DFT results

Fe13Ge2 (C2/m) was studied in r2SCAN, where its K0 equals 164 GPa.